First-principles data

We ran DFT-r2SCAN on the (10-10) surface of TaMoN2 (P3m1) and found that its surface formation energy is 2.50 J/m2. When NaAgGeF6 (P321) is calculated with DFT-HSE06, the E_f is -2.42 eV/atom. When triclinic GdSnI₈O₂₃Cl (P1) is calculated with r²SCAN+rVV10 (remark: the magnetic order is undecided), the max. atomic moment is 6.82 μ_B. When trigonal CsNb₁₂C₆O₆ (P3̄1m) is calculated with DFT-r2SCAN, the magnetic moment is 0.00 μB/atom. When monoclinic V₅Si₁₆ (C2) is calculated with DFT-r2SCAN, the magnetic moment is 0.00 μB/atom. When trigonal Co₂OsAl₃ (P3̄m1) is calculated with DFT-r2SCAN, the vF (rms) is 6.55 10⁵ m/s, the ωp,a is 4.73 eV, the intraband plasma frequency for b-axis polarisation is 4.73 eV and the c-axis plasma energy ħω_p is 3.20 eV. We ran DFT-r2SCAN on Ni4GeSi (Pmn21) and found that its shear modulus is 58 GPa and its E is 160 GPa. We ran a search for hops corrected in HSE06 (with a learned potential, which alone relaxed some or all structures) on hexagonal LuInO₃ (P6₃cm) (ion: Cu, by: interstitial, directions: 1) and found that its HSE06 migration barrier of interstitial Cu along the lowest-energy path is 0.88 eV. We ran DFT-r2SCAN on the (21-31) surface of La3AsSe3 (R3c) (remark: may be polar) and found that its surface formation energy is 0.80 J/m2. When cubic Ca₃CdO₄ (Pm3̄m) is calculated with G0W0 from r²SCAN, before the exciton, the computed G0W0 band gap without excitonic effects is 3.00 eV. When orthorhombic Co₄NiPt₄ (Cmcm) is calculated with DFT-r2SCAN, the shear modulus is 75 GPa and the E is 199 GPa. When orthorhombic BaCd₄Al₁₂S₂₁ (Fmm2) is calculated with DFT-r2SCAN, the shear modulus is 22 GPa and the E is 55 GPa. We ran r²SCAN+U on cubic Mg₆MnVO₈ (Fm3̄m) and found that its E_f is -2.77 eV/atom. We ran DFT-r2SCAN on the (0001) surface of Ta4GeC3 (R-3m) and found that its workfunction is 5.16 eV. When the (11-1) surface of Li2GdSiO3N (Cm) is calculated with DFT-r2SCAN (remark: may be polar), the surface formation energy is 1.38 J/m2. We ran r²SCAN+rVV10 on K5AgO2S (P4/mmm) and found that its magnetic moment is 0.00 μB/atom.